Computed values

OFR2 predicts that Pb$_{3}$MgS$_{4}$ in R$\bar{3}$m, No. 166 has a conduction-band effective mass of 0.28 m_e. PBEsol predicts that N substituting for S (5-fold site) in Mn2SnS4 in Cmmm (1 in 16) has a DOS within ~0.4 eV of E$_{F}$ of 0.313 states/eV per atom, a net μ$_{spin}$ per cell of 0.006 μ_B and a maximum local spin moment of 4.042 μ_B. vdW-DF3-opt2 predicts that $\mathrm{Re_{Y}}$ in YB$_{6}$ (yttrium hexaboride) in Pm$\bar{3}$m, No. 221 (1 out of 8) has a DOS within ~0.4 eV of E$_{F}$ of 0.132 states/eV per atom. SevenNet-0 (machine-learned potential) predicts that PbSnTeS in Pmmm has a bulk elastic modulus of 41 GPa. HISS predicts that NiMg$_{4}$O$_{5}$ (100) in C2/m, No. 12 (17.1 Å slab) has an ionisation energy of 4.46 eV. DD-r2SCANH predicts that $\mathrm{Vac_{As}}^{0}$ in Ga$_{2}$CaAs$_{2}$O$_{7}$ in R32, No. 155 (36-site supercell) has a calculated widest band gap in the vicinity of the Fermi level of 2.561 eV, a calculated energy gap between occupied and unoccupied states of 1.994 eV, a net μ$_{spin}$ per cell of 3 μ_B and a maximum local spin moment of 0.717 μ_B. PBEsol predicts that hexagonal trisodium phosphide has a calculated bandgap energy of 0.44 eV. r2SCAN predicts that a neutral N interstitial in SrPdRhGe2 in P4/nmm (30-atom cell, from the pure elements) (remark: doubtful) has a formation energy of 0.85 eV. PET-OMat-S (machine-learned potential) predicts that $\mathrm{Ti_{V}}$ in CrMo$_{2}$VN$_{4}$ in P3m1, No. 156 (1 out of 4) has a substitutional energy of -0.71 eV. HSEsol predicts that ZnRuTi$_{2}$ in P4/mmm, No. 123 has a DOS within ~0.4 eV of E$_{F}$ of 0.306 states/eV per atom. r2SCAN gives $\mathrm{Vac_{Cd}}^{0}$ (next to 3 S and 1 Te) in Cd$_{3}$Mg$_{3}$S$_{4}$Te$_{2}$ in P3m1, No. 156 (48-atom host supercell, chemical potentials taken from the elemental phases) a formation energy of 3.08 eV. PET-OMat-S (machine-learned potential) gives a neutral Sc vacancy (site 3 of 3) in LaSc3Zn4 in P4/mmm (32-atom cell, from the pure elements) a formation energy of 2.03 eV. PBEsol predicts that Al$_{3}$Ga$_{2}$InSb$_{6}$ in Cm, No. 8 has a calculated widest band gap in the vicinity of the Fermi level of 0.357 eV and a calculated energy gap between occupied and unoccupied states of 0.357 eV. MS2 predicts that the (100) surface of Ba2CaB2S6 in C2/m (14.9 Å film) has a calculated smallest direct gap of 2.428 eV. HSE06 predicts that Sc$_{4}$SiSe$_{3}$ (100) in I4/mmm, No. 139 (13.5 Å slab) has a DOS within ~0.2 eV of E$_{F}$ of 0.371 states/eV per atom. PBEsol gives Zn$_{3}$Sr in Pmmn, No. 59 a bulk elastic modulus of 46 GPa. r2SCAN gives Fe8Ga in I4/mmm a cell parameter a of 8.533 Å, a c-axis lattice parameter of 2.955 Å, a calculated density of 7.971 g/cm^3, an average distance from each atom to its closest neighbor of 2.474 Å and a minimum nearest-neighbour distance of 2.442 Å. WC gives $\mathrm{Co_{Mn}}$ in G-phase Al$_{12}$Mn (1 out of 4) (remark: doubtful: it includes the strain energy of another functional's geometry) a substitutional energy of 0.12 eV. PBEsol predicts that rock-salt silver monochloride (001) in Fm$\bar{3}$m, No. 225 (13.6 Å slab) has an electron affinity (EA) of 4.51 eV. When AgCl (Fm-3m) is measured, the electron affinity is 3 eV. r2SCAN gives $\mathrm{As_{S}}$ in Tl$_{2}$HSI in P4mm, No. 99 (1 out of 6) a cell parameter a of 5.919 Å, a c-axis lattice parameter of 4.249 Å, a mean distance between the dopant and the closest atom of 1.529 Å and an atomic volume change ΔΩ/Ω$_{0}$ of -0.338 %. PET-MAD-S 1.6 (machine-learned potential) gives $\mathrm{Ba_{Zr}}$ in t-zirconium(IV) oxide (1 out of 16) a substitutional energy of 6.95 eV. r2SCAN predicts that the (111) surface of L12 TiAl3 in Pm-3m (11.4 Å film) has a vacuum work function of 4.47 eV. SOGGA predicts that L12 Pt3In in Pm-3m has a DOS within ~0.4 eV of E$_{F}$ of 0.680 states/eV per atom. HSE03 gives the (110) surface of Ti4IrCu in P4/mmm (6.4 Å film) a calculated bandgap energy of 0.00 eV.